CHNH* → CH* + NH* on Si-terminated tetragonal WSi₂(112)
functional: harmonic transition-state theory on r2SCAN+rVV10//rev-vdW-DF2
remark: the same calculation in rev-vdW-DF2 missed its lab check on barriers; the surface itself rearranges
log10(k_1/s⁻¹), forward step, T = 200 °C: 4.6
log10(k_1/s⁻¹), forward step, T = 300 °C: 6.1
log10(k_1/s⁻¹), forward step, T = 400 °C: 7.1
log10 of the backward rate constant in site⁻¹ s⁻¹ at 300 °C and unit coverages: -4.8

α-cristobalite SiO2(101) with 4.9 single silanols per nm², etch step (*O)2HfF2 + HF(g) + H2O(g) → (*O)HfF3 + *OH + H2O(g) (HF breaking the Hf-O back bond, with H2O as the proton's relay; once the site has reacted with 1 HF; Hf in place of the reacting Si atom; the site also has a dative bond to *OH), 1.63 nm² cell
functional: rev-vdW-DF2//r2SCAN+rVV10
remark: r2SCAN+rVV10 missed its lab check on barriers; a lower path may exist; the saddle may be that of another motion
activation barrier (from an intermediate): 0.56 eV
transition-state energy relative to the separated reactants: -0.97 eV
E_a,rev (from an intermediate): 0.21 eV
overall barrier height (greatest energy of any state above any preceding one, desorption steps included): 1.04 eV

FCC Rh (111)/BCC Mo (110) (4 atomic layers)/FCC Rh (111) stack, written from the bottom layer up, lattice-matched with 6:5:6 surface cells, strains up to 3%, close-packed rows misoriented by 19° at the lower interface and 19° at the upper, upper lead a twin of the lower
functional: PBEsol + Landauer transport
remark: the same calculation in r2SCAN missed its lab check on sharp joins of pure metals; an idealized interface; a lower structure may exist
resistance-area product: 1.53 fΩ m²
⟨R⟩, average electron reflection probability: 77.3 %
conductance per area from the Landauer formula: 0.5046 ×10¹⁵ S/m²

Si(110), with one H on each top Si atom, band of the Mo-Cl stretch of Cl bonded to Mo (mixed with the motion of the slab's own bonds; one mode per cell) at the reacting site after the step Si-H* + MoO2Cl2 → Si-MoO2Cl* + HCl, 1.3 nm² cell
functional: rev-vdW-DF2
remark: the product may have lower forms
band position (harmonic approximation): 434 cm^-1

electron-impact cracking of WF₄Cl₂ gas to WF₄Cl⁺ + Cl + 2e⁻
functional: B2GP-PLYP-D3(BJ)//ωB97X-D3(BJ)
remark: not checked against measurements
thermochemical threshold at 0 K: 11.77 eV

protonolysis reaction NbF₅(g) + HCl(g) → NbClF₄(g) + HF(g)
functional: ωB97M-V//ωB97X-D3(BJ)
remark: this method missed its lab check on transition metals' reaction enthalpies
ΔH_rxn at 298 K: 32.9 kJ mol⁻¹
reaction Gibbs energy Δ_rG at 100 °C and 1 bar: 30.8 kJ mol⁻¹
reaction Gibbs energy Δ_rG at 200 °C and 1 bar: 30.2 kJ mol⁻¹
reaction Gibbs energy Δ_rG at 300 °C and 1 bar: 29.7 kJ mol⁻¹
reaction Gibbs energy Δ_rG at 400 °C and 1 bar: 29.1 kJ mol⁻¹

amorphous InGaZnO4 of low density (4.75 g/cm³), In atom (bonded to 5 O; 3.50 Å from the defect) at an O vacancy holding one H (charge -1; as H on metal; the missing O was bonded to 1 In and 3 Zn; nearest metals Zn at 1.7 Å, In at 2.0 Å, Zn at 2.3 Å, Zn at 3.1 Å and Zn at 3.2 Å)
functional: LAK on r2SCAN geometries
remark: such values missed their lab check, which had only other elements; a learned potential made the glass; it may ionize in a larger cell; metals trap two of the electrons, and in HSE06 such forms are almost never as stable as charge +1
quadrupole coupling constant C_Q of ¹¹⁵In: 240 MHz

ScAl7N8 (Cm), Sn on Sc's site, an ordered alloy
functional: r²SCAN
unpaired-spin count for q = +1: 0.0
unpaired-spin count for q = 0: 1
unpaired-spin count for q = -1: 0.0

MoP (P-6m2), free-standing 1.11 nm thick (0001) film, 7 atomic layers, both faces Mo-terminated
functional: r²SCAN
electronic density of states at the Fermi energy, N(E_F): 0.805 states/(eV atom)

3C-SiC (F4̄3m, #216), Be_C defect, +4 charge state, Be relaxes to an interstitial-like position next to the vacated site, phonon scattering by free carriers not included
functional: HSE06 (partly with r2SCAN force constants) + T-matrix and Boltzmann transport
remark: the same calculation in r2SCAN missed its lab check on dopants that give free carriers; the defect's scattering is probably a little low; may not be converged in the phonon mesh; from a small supercell, whose images affect the defect strongly
lattice heat conductivity for 1 × 10¹⁷ defects per cubic centimetre at 300 K: 539 W/(m·K)
κ_ph (T = 300 K, n_def = 1 × 10¹⁸ cm⁻³): 522 W/(m·K)
lattice thermal conductivity at 300 K for a defect concentration of 1 × 10¹⁹ cm⁻³: 423 W/(m·K)
κ_latt(300 K) at a defect concentration of 1×10²⁰ cm⁻³: 232 W/(m·K)
phonon thermal conductivity at 300 K and a defect density of 1 × 10²¹ cm⁻³: 101 W/(m·K)

bare TiN(100) surface, reaction Mo(cht)(CO)3 → Mo(cht)(CO)2* + CO* (Mo(cht)(CO)3 = tricarbonyl(cycloheptatriene)molybdenum) at a full inhibitor layer of butanethiol (bound by BuSH → C4H9S* + ½ H2; 5.6 per nm²), surface cell area 1.78 nm², p = 10 Pa
functional: transition-state theory on r2SCAN+rVV10
remark: not checked against measurements; from a constrained structure, not a true saddle; its electronic state is in doubt; the final products' energy is unknown; the reference layer relaxed to a lower form; with estimated vibrations
log10 of the site-normalized net reaction rate in s⁻¹ at 150 °C, with competing channels neglected: -80.9
log10 of the site-normalized net reaction rate in s⁻¹ at 250 °C, with competing channels neglected: -66.1
log10 of the site-normalized net reaction rate in s⁻¹ at 350 °C, with competing channels neglected: -56.0

a-InGaZnO (In:Ga:Zn = 3:1:2), O atom (bonded to 2 In and 1 Ga at 1.90 to 2.09 Å), pristine, quenched model 6
functional: r2SCAN with semicore states
remark: such values missed their lab check; a learned potential made the glass
C_Q(¹⁷O): 4.07 MHz

gas-phase ion-pair formation e⁻ + GaCl(NEt2) → Ga(NEt2)⁺ + Cl⁻ + e⁻
functional: PBE0-D3(BJ)//ωB97X-D3(BJ)
remark: not checked against measurements
thermochemical threshold at 0 K: 6.13 eV

SiI₄ adsorbed on the bare (111) facet of Rh, coverage 1.01 per nm², reacted: split into SiI (on Rh) and 3 × I (on Rh), 3 I-Si bonds opened
functional: vdW-DF2
remark: the same calculation in r2SCAN+rVV10 missed its lab check
E_ads for reactive adsorption from the gas phase (negative if exothermic): -5.09 eV

ordered Hf₀.₅Zr₀.₅O₂ (Cmmm, #65), Au_Hf defect
functional: DD-RSH-CAM
distance between Au and its nearest neighbor O in the -3 charge state: 2.10 Å
Au off-site displacement, q = -3: 0.93 Å

wurtzite GaN (P6₃mc, #186), W_Ga defect, total magnetic moment 0 μB for q = +3 and 1 μB for q = +2
functional: DD-r2SCAN
remark: such barriers missed their lab check, and real ones can be far lower
nonradiative electron capture barrier in the Marcus approximation, charge state +3 before capture: 0.71 eV
classical thermal barrier for hole capture from the 1D configuration-coordinate model, starting charge state +2: 0.36 eV
ΔE_b for h⁺ capture (Marcus), initial charge state +2: 0.35 eV

gamma-InSe (R3m, #160), Clᵢ defect
functional: r2SCAN+rVV10
net atomic charge of Cl from Bader analysis, defect charge state +1: -0.73 e
net atomic charge of Cl from Bader analysis, defect charge state -1: -0.80 e

CCOH adsorbed on the Cu (111) facet
functional: rev-vdW-DF2
d(C_ads–Cu_surf), shortest: 1.96 Å
C–C bond length in the adsorbate: 1.29 Å
carbon–oxygen bond length in the adsorbate: 1.31 Å
oxygen–hydrogen bond length in the adsorbate: 0.98 Å

amorphous Si₃N₄ slab with NH₂ and NH densities of 4.3 and 4.3 nm⁻² bearing the N-WF₅* species left when WF₆ reacts with N-H* and gives off HF, H2 adsorbed, slab cell with a surface area of 1.16 nm²
functional: transition-state theory on HSE06-D3(BJ)//r2SCAN+rVV10
remark: not checked against measurements; one patch of a glass that a learned potential made; the precursor's own reaction is doubtful; the slab has a lower form
Arrhenius activation energy for molecular desorption (250 °C): 0.01 eV
common logarithm of k_des in s⁻¹ for the molecularly adsorbed species leaving intact at 150 °C: 12.7
common logarithm of k_des in s⁻¹ for the molecularly adsorbed species leaving intact at 250 °C: 12.8
common logarithm of k_des in s⁻¹ for the molecularly adsorbed species leaving intact at 350 °C: 12.8
common logarithm of k_des in s⁻¹ for the molecularly adsorbed species leaving intact at 450 °C: 12.8

clean (110) facet of Mo, reaction Mo(NtBu)2(NMe2)2 → C12H29MoN4* + H* (by C-H scission; Mo(NtBu)2(NMe2)2 = bis(tert-butylimido)bis(dimethylamido)molybdenum), surface cell area 1.54 nm², p = 10 Pa
functional: transition-state theory on rev-vdW-DF2//r2SCAN+rVV10
remark: this method missed its lab check on sticking probabilities; a lower path may exist; with estimated vibrations
Arrhenius activation energy of the reaction from the adsorbed state at 250 °C: 0.70 eV
log10(k/s⁻¹) from the adsorbed state at 250 °C: 7.0
base-10 logarithm of the reverse rate coefficient in s⁻¹ at 250 °C: -1.9
log10 of the reaction probability at 250 °C: 0.0

Σ21(42̄1) STGB (tilt axis [112̄]) in fcc-Ag
functional: RPBE
remark: not checked against measurements
work of separation: 0.98 J/m^2

HfO₂ (P2₁/c, #14), baddeleyite-type, a < b < c setting, β = 100°, isotropic in-plane tensile strain in (001), stress-free along the normal
functional: r²SCAN
volume strain ε_V at 0.8% in-plane biaxial strain: 0.9 %
volume strain ε_V at 2% in-plane biaxial strain: 2.2 %
volume strain ε_V at 4% in-plane biaxial strain: 4.7 %
volume strain ε_V at 5% in-plane biaxial strain: 6.2 %
volume strain ε_V at 5.5% in-plane biaxial strain: 6.9 %
volume strain ε_V at 5.7% in-plane biaxial strain: 7.4 %

Ni₂Si (Pnma, #62), substitutional Si on the Ni sublattice paired with a single Ni vacancy
functional: PBEsol + transition-state theory with r2SCAN vibrations
remark: the same calculation in r2SCAN missed its lab check on diffusion in compounds
log10 of the defect diffusion coefficient along the c axis in cm²/s at 300 °C: -14.9

otherwise H-terminated Ge(110), band of the Ge-H stretch of GeH bonded to three Ge (2 modes per cell) at the reacting site before the step H2S(g) → SH* + H* (at two bonded surface atoms (bare Ge and bare Ge)), A_cell = 1.4 nm²
functional: rev-vdW-DF2
mean length of the bonds involved in the stretch: 1.563 Å